Simulation summary

## Mo1 P1 Ru1 (P-62m), (10-10) surface plane, slab thickness = 5.2 Å
PBE results
density of states within about 0.2 eV of the Fermi level: 1.259 states/eV per atom

## Ga2 In1 P2 Sb1 (P3m1), neutral V(Sb), 24-atom simulation cell, with respect to the elemental phases
PBEsol results
defect formation energy: 0.27 eV

## ordered AlP0.4As0.6 (R3m), (11-20) surface plane, slab thickness = 6.0 Å
r2SCAN results
electron affinity: 4.99 eV

## TiTaC (P3m1), (11-20) surface, 10.7 Å film
r2SCAN results
density of states within about 0.2 eV of the Fermi level: 0.715 states/eV per atom

## Cd1 Cu1 O8 S1 Se1 (Cm)
PBE results
energy of formation: -0.94 eV/atom

## Be1 S4 Zn3 (P3m1)
r2SCAN results
computed widest gap near the Fermi level: 3.217 eV
computed gap between filled and empty levels: 3.217 eV

## Co1 Ni3 Si8 (Pmmm)
PBE results
lattice constant a: 3.825 Å
lattice constant b: 5.407 Å
lattice constant c: 7.647 Å

## ordered GaSe0.5S0.5 (P3m1)
PBE+D3(BJ) results
lattice constant a: 3.694 Å
lattice constant c: 31.35 Å